Task: estimate the DFT-PBEsol result for substitutional calcium (Ca(Au)) in Au [Fm-3m] (1.85% Ca doping).
Answer: a-axis lattice constant 4.092 Å, mean dopant–neighbour distance over the 12 closest atoms 2.929 Å and per-atom volume change ΔV/V0 0.732 %

Task: estimate the DFT-PBEsol result for Co2Pt5Ni3 [C2/m].
Answer: a-axis lattice constant 8.149 Å, b-axis lattice constant 3.783 Å, unit cell dimension c 8.376 Å, mass density 16.34 g/cm^3, mean NN distance 2.605 Å and conventional unit cell angle β 92.22 °

Task: estimate the DFT (r2SCAN) result for Sr substituting for Rb in RbKPb2As2 [P3m1] (1 in 4).
Answer: a-axis lattice constant 4.370 Å, unit cell dimension c 12.48 Å, mean dopant–neighbour distance over the 3 closest atoms 3.060 Å and per-atom volume change ΔV/V0 -0.265 %

Q: What does DFT (r2SCAN) give for SrGaSi [P-6m2]?
A: The a-axis lattice constant is 4.179 Å and the unit cell dimension c is 4.734 Å.